monoclinic MgZn2V2O8 (space group C2/m); PET-OMAD-S+D3(BJ) (machine-learned potential); shear modulus (Hill average) 62.91 GPa; Young's modulus (Hill average) 163.0 GPa; highest zone-centre vibration of the computed cell 853.1 cm⁻¹; energy of mixing from Mg3V2O8 and Zn3V2O8 in the R-3m structure -1.811 meV/atom; Poisson's ratio (Hill average) 0.296; longitudinal speed of sound in a polycrystal 6.886 km/s